Calculated properties

At the HSE06 level, LaYNi₈Ge₂ (lanthanum yttrium nickel germanide) in Immm shows an electronic DOS in a window of about ±0.4 eV centered on the Fermi energy of 0.426 states/eV per atom and a mixing enthalpy with respect to Cmmm LaNi₄Ge and Cmmm YNi₄Ge of 0.262 meV atom⁻¹.

At the LDA level, Ti3ZnB4 in Pmmm shows an electronic DOS in a window of about ±0.2 eV centered on the Fermi energy of 0.198 states/eV per atom.

According to r2SCAN, Cs₂ZrBr₅I in I4mm (under biaxial strain of +1.6% in the (100) plane, other dimensions fixed) has a calculated minimum direct band gap of 2.729 eV.

At the PBEsol level, Mn₂B₂Si in Cmmm (biaxial ε_∥ = -0.8%, (001) plane) shows a volume of 8 A^3/atom.

At the r2SCAN level, Sc₃Al₃N₂O₆ in C2/m shows a hole conductivity effective mass (directional harmonic mean) of 1.442 m0.

At the WC level, Hf₄AuC₂S in P6̄m2 shows an electronic DOS in a window of about ±0.2 eV centered on the Fermi energy of 0.514 states/eV per atom.

According to rigid-ion Morse (force field), spinel Mg₂GeO₄ (biaxial ε_∥ = -1%, (001) plane) has an E_strain of 1.732 meV atom⁻¹ and a mean in-plane stress (negative in compression) of -2.723 GPa.

According to r2SCAN, GaNbO₄ (gallium niobium oxide) in I4̄ (remark: without LO-TO splitting) has a highest optical phonon frequency at Γ of 1031 cm-1.

At the LDA level, VFeSb (vanadium iron antimonide) in P6₃/mmc (remark: doubtful) shows a net magnetization of 0.0 μB per atom.

At the PBEsol level, the Ir-Zn compound Ir₃Zn in Pmmm shows an electronic DOS in a window of about ±0.2 eV centered on the Fermi energy of 0.837 states/eV per atom, a mean carrier speed at the Fermi energy of 3.778 10⁵ m/s, a Voigt–Reuss–Hill shear modulus of 129.4 GPa, a Hill-averaged Young's modulus of 339.6 GPa, a free-carrier plasma energy averaged over all directions of 5.681 eV and a mean ρ_0 × λ over crystal directions of 7.640 10⁻¹⁶ Ω m².

According to r2SCAN, Al₂PSb in R3m (under uniaxial strain of +0.75% in the [0001] direction) has a calculated VBM–CBM gap of 0.7 eV.

At the PET-MAD-S 1.6 (machine-learned potential) level, Mo₃N (molybdenum nitride) in P6̄m2 (remark: without LO-TO splitting) shows a highest optical phonon frequency at Γ of 534 cm-1.

At the PET-MAD-S 1.6 (machine-learned potential) level, MgZr₂Si (magnesium zirconium silicide) in P4/mmm shows a Voigt–Reuss–Hill shear modulus of 42.84 GPa, a Hill-averaged Young's modulus of 111.1 GPa, an elastic modulus C11 of 129.0 GPa, an elastic modulus C12 of 94.07 GPa, an elastic modulus C13 of 62.85 GPa and an elastic modulus C33 of 126.5 GPa.

According to BEEF-vdW, HfSe (hafnium selenide) in P6̄m2 has a volume of 20 A^3/atom.

At the evGW0@r²SCAN level, MgYGaO₄ (magnesium yttrium gallium oxide) in Imma (constrained to the MgScGaO₄ lattice) shows a calculated minimum direct band gap of 5.672 eV.

At the PBEsol level, the Sm-Zn-Cu-Al compound Sm₆ZnCu₂Al₃ in Cmmm shows an electronic DOS in a window of about ±0.4 eV centered on the Fermi energy of 3.768 states/eV per atom, an electron spin polarization in an energy window around E_F of 83.52 %, a max. atomic spin moment m_s of 5.601 μ_B and a mixing enthalpy with respect to P4/mmm Sm₂ZnAl and P4/mmm Sm₂CuAl of 2.842 meV atom⁻¹.

According to r2SCAN, LiSrCuF6 in P312 (remark: doubtful) has a hole conductivity effective mass (directional harmonic mean) of 5.165 m0.

According to SevenNet-0+D3(BJ) (machine-learned potential), Ba2Sr2P2O in I4/mmm (+2% biaxial strain in the (001) plane) has an E_strain of 6.914 meV atom⁻¹ and a mean in-plane stress (negative in compression) of 1.980 GPa.

Measurements on ZnGeP2 (I-42d) find a band gap of 2.1 eV (single crystal, 300 K). According to HSE06, ZnGeP₂ in P4̄m2 has a calculated VBM–CBM gap of 0.9 eV.

According to BEEF-vdW, the Ni-Rh-Al compound NiRhAl₂ in P4/mmm has a volume of 13 A^3/atom.

According to r2SCAN, the Ba-Au-Ga compound BaAuGa₃ in I4mm has a room-temperature resistivity of 23 micro-ohm cm.

According to PBEsol+D3(BJ)-ATM, CuAlCl4 in C2 has a total (electronic + ionic) dielectric constant of 5.

According to PBEsol, Mo3CP2 in R32 has a K_0 of 268 GPa.

According to PET-OMat-S (machine-learned potential), PbMg₂CdZn₂Se₆ in Cm has a ΔH_f of -0.8 eV/atom.

According to LDA (VWN), NaLiZrSe₃ (sodium lithium zirconium selenide) in C2/m has a hole conductivity effective mass (directional harmonic mean) of 0.399 m0.

According to PET-OMAD-S (machine-learned potential), Cd₅ZnSSe₅ in R3 (under biaxial strain of +1% in the (0001) plane, other dimensions fixed) has a frequency of the lowest Γ-point optical mode (negative values denote imaginary frequencies) of 37.18 cm-1.

According to r2SCAN, Ta₂V₂CN in Pm has an electronic DOS in a window of about ±0.2 eV centered on the Fermi energy of 0.512 states/eV per atom, a free-carrier plasma energy averaged over all directions of 4.537 eV and a mean ρ_0 × λ over crystal directions of 10.84 10⁻¹⁶ Ω m².

According to r²SCAN-L, the Ag-Ni-Al compound AgNi₃Al₄ in Cmmm has an electronic DOS in a window of about ±0.2 eV centered on the Fermi energy of 0.325 states/eV per atom.

At the PET-MAD-S 1.6 (machine-learned potential) level, ZrAg₅Sb (zirconium silver antimonide) in P4/mmm shows a volume of 21 A^3/atom.

According to HISS, ScMnCuPt in F-43m has an electronic DOS in a window of about ±0.2 eV centered on the Fermi energy of 0.411 states/eV per atom, an electron spin polarization in an energy window around E_F of -1.83 %, a Voigt–Reuss–Hill shear modulus of 44.71 GPa, a Hill-averaged Young's modulus of 119.2 GPa, an elastic modulus C11 of 149.8 GPa and an elastic modulus C12 of 103.6 GPa.

According to PBEsol, AgAuI₂ (silver gold iodide) in C2/m (remark: doubtful) has a hole conductivity effective mass (directional harmonic mean) of 0.562 m0.

At the PBEsol level, the Cu-Au-Zn compound CuAu₂Zn in P4/mmm shows an elastic modulus C33 of 163.9 GPa, an elastic modulus C44 of 63.89 GPa, a free-carrier plasma energy averaged over all directions of 8.182 eV, a basal-plane Drude plasma energy ħω_p of 8.417 eV, an intraband plasma energy for polarisation parallel to the c axis of 7.691 eV and a mean ρ_0 × λ over crystal directions of 8.332 10⁻¹⁶ Ω m².